Simulation summary

Crystal & Space group & System & Functional & Remark & Result \\
\hline
CrFeRh$_{14}$ & P4/mmm & Cu on the Rh site (site 2 of 5), substituted fraction x = 1/28 & DFT-PBEsol & - & electronic DOS in a window of about ±0.4 eV centered on the Fermi energy 1.188 states/eV per atom; spin polarization P close to the Fermi level 8.21 %; total spin moment m$_{s}$ of the cell 6.468 μB; largest local magnetic moment (spin contribution) 2.718 μB \\
Ba7Al4Ge9 & Fmm2 & neutral Ba vacancy (13-fold site), 40-atom cell & DFT (r2SCAN) & - & electronic DOS in a window of about ±0.4 eV centered on the Fermi energy 0.276 states/eV per atom \\
β-CeZnPO & - & neutral vacancy on the P sublattice, 32 atoms per supercell & DFT (r2SCAN) & - & electronic DOS in a window of about ±0.4 eV centered on the Fermi energy 0.456 states/eV per atom; spin polarization P close to the Fermi level 82.95 %; total spin moment m$_{s}$ of the cell 7.801 μB; largest local magnetic moment (spin contribution) 0.909 μB \\
FeSi & Pm-3m & Ag substituting for Fe, 6.25% Ag & DFT (LDA) & doubtful & electronic DOS in a window of about ±0.4 eV centered on the Fermi energy 0.519 states/eV per atom \\
TaWCr2 & Fm-3m & - & DFT (LDA) & - & electronic DOS in a window of about ±0.4 eV centered on the Fermi energy 0.620 states/eV per atom \\
1T-TiS2 & P-3m1 & Sb substituting for Ti, 1 in 9 & rVV10 & - & electronic DOS in a window of about ±0.4 eV centered on the Fermi energy 0.237 states/eV per atom \\
Pd5Al2 & C2/c & - & DFT (LDA) & - & electronic DOS in a window of about ±0.4 eV centered on the Fermi energy 0.366 states/eV per atom \\
Mg3RuRh2Sn3 & P-62m & neutral Mg interstitial, 27-atom cell & rVV10 & - & electronic DOS in a window of about ±0.4 eV centered on the Fermi energy 0.447 states/eV per atom \\
Pt2CuZn & I4/mmm & neutral Pt vacancy, 32-atom cell & hybrid DFT (HSE06) & - & electronic DOS in a window of about ±0.4 eV centered on the Fermi energy 0.274 states/eV per atom \\
Sc$_{2}$Hf$_{2}$Zr & R$\bar{3}$m & neutral interstitial Hf, 35 atoms per supercell & hybrid DFT (HSE06) & doubtful: a label or description may not fit the structure that was computed & electronic DOS in a window of about ±0.4 eV centered on the Fermi energy 1.000 states/eV per atom \\
Rh$_{4}$ZnGe$_{2}$ & P4/mmm & Cd on the Zn site, substituted fraction x = 1/4 & DFT (r2SCAN) & - & electronic DOS in a window of about ±0.4 eV centered on the Fermi energy 0.349 states/eV per atom \\
Hf$_{3}$Ge & P1 & neutral vacancy on the Hf sublattice (next to 3 Ge and 10 Hf), 32 atoms per supercell & DFT (r2SCAN) & - & electronic DOS in a window of about ±0.4 eV centered on the Fermi energy 0.822 states/eV per atom \\
Sc$_{2}$CrIr$_{5}$B$_{2}$ & P4/mbm & Ga on the B site, substituted fraction x = 1/8 & AM05 & - & electronic DOS in a window of about ±0.4 eV centered on the Fermi energy 0.534 states/eV per atom; spin polarization P close to the Fermi level 55.91 %; total spin moment m$_{s}$ of the cell 9.951 μB; largest local magnetic moment (spin contribution) 2.440 μB \\
silver(II) sulfate (AgSO$_{4}$) & P$\bar{1}$ & neutral interstitial O, 36 atoms per supercell & DFT (LDA) & - & electronic DOS in a window of about ±0.4 eV centered on the Fermi energy 0.304 states/eV per atom \\
Sc$_{2}$GeTe & R$\bar{3}$m & As on the Te site, substituted fraction x = 1/7 & r²SCAN+D3(BJ) & - & electronic DOS in a window of about ±0.4 eV centered on the Fermi energy 0.246 states/eV per atom \\
Y$_{3}$O & P6$_{3}$22 & neutral C interstitial defect, 24 atoms per supercell & DFT-PBEsol & - & electronic DOS in a window of about ±0.4 eV centered on the Fermi energy 1.059 states/eV per atom \\
TaWS$_{3}$Se & P1 & P on the Se site (next to 2 Ta and 1 W), substituted fraction x = 1/4 & rVV10 & - & electronic DOS in a window of about ±0.4 eV centered on the Fermi energy 0.507 states/eV per atom \\
Hf$_{3}$ZrNb$_{2}$N$_{6}$ & P$\bar{6}$m2 & neutral vacancy on the N sublattice (next to 3 Hf and 3 Nb), 48 atoms per supercell & DFT-PBEsol & - & electronic DOS in a window of about ±0.4 eV centered on the Fermi energy 0.348 states/eV per atom \\
Au$_{8}$Ag$_{3}$Al$_{2}$ & Cmmm & - & hybrid DFT (HSE06) & - & electronic DOS in a window of about ±0.4 eV centered on the Fermi energy 0.266 states/eV per atom \\
Ba$_{2}$Au$_{4}$Ga$_{3}$Sn & P$\bar{4}$m2 & neutral vacancy on the Au sublattice (site 3 of 3), 30 atoms per supercell & SOGGA11 & - & electronic DOS in a window of about ±0.4 eV centered on the Fermi energy 0.510 states/eV per atom \\
YZr$_{2}$Ga$_{9}$ & P4/mmm & Nb on the Zr site, substituted fraction x = 1/4 & HSEsol & - & electronic DOS in a window of about ±0.4 eV centered on the Fermi energy 0.348 states/eV per atom \\
WMo$_{2}$Pt & Amm2 & - & DFT-PBEsol & - & electronic DOS in a window of about ±0.4 eV centered on the Fermi energy 0.824 states/eV per atom \\
Ta$_{2}$V$_{2}$C$_{3}$ & P$\bar{1}$ & Zr on the Ta site, substituted fraction x = 1/10 & optB88-vdW & - & electronic DOS in a window of about ±0.4 eV centered on the Fermi energy 0.503 states/eV per atom \\
Mg$_{5}$Ag$_{6}$Al & C2/m & - & DFT (LDA) & - & electronic DOS in a window of about ±0.4 eV centered on the Fermi energy 0.271 states/eV per atom \\